Cd₅HgSe₆ [#157] / vdW-DF2 / ΔH_mix relative to CdSe (P63mc) and HgSe (P63mc) -1.656 meV atom⁻¹